Computed values

V$_2$GaC MAX phase, uniaxial strain ∥ [11$\bar{2}$0]: +3.6% / MS-PBEl / volume 12.0 A^3/atom
Cs$_2$PdF$_6$ (P$\bar{3}$m1), at 5 GPa / rMGGAC / calculated electronic band gap 3.03 eV
ZrTeS$_4$ (P2/m) / PET-MAD-S 1.6+D3(BJ) (machine-learned potential) (remark: without LO-TO splitting) / highest phonon wavenumber at q = 0 (without LO–TO splitting) 313 cm^-1
InGa$_4$Sb$_5$ (I$\bar{4}$m2) / SevenNet-l3i5 (machine-learned potential) / VRH shear modulus G 15.99 GPa / aggregate Young's modulus Y (VRH) 39.80 GPa / stiffness matrix element C11 50.32 GPa / stiffness matrix element C12 10.11 GPa / stiffness matrix element C13 17.72 GPa / stiffness matrix element C33 41.69 GPa
V$_3$Fe$_5$ (R32) / r²SCAN (remark: doubtful; without LO-TO splitting) / highest phonon wavenumber at q = 0 (without LO–TO splitting) 297 cm^-1
RbAsCl$_3$F (P1) / r²SCAN / calculated electronic band gap 3.88 eV
NiPdAu$_2$In$_8$ (I4/mmm) / HSE (remark: without LO-TO splitting) / highest phonon wavenumber at q = 0 (without LO–TO splitting) 177 cm^-1
LaRhSiN (P4/nmm) / GGA-PBEsol / frequency of the lowest Γ-point optical mode (negative values denote imaginary frequencies) 100.2 cm^-1 / phonon-induced electrical resistivity parallel to the basal plane at room temperature 39.84 μΩ-cm / phonon resistivity ρ$_{ph}$ parallel to c at room temperature 29.98 μΩ-cm / electron-phonon coupling constant λ 0.620 / electronic mean free path at room temperature 4.666 nm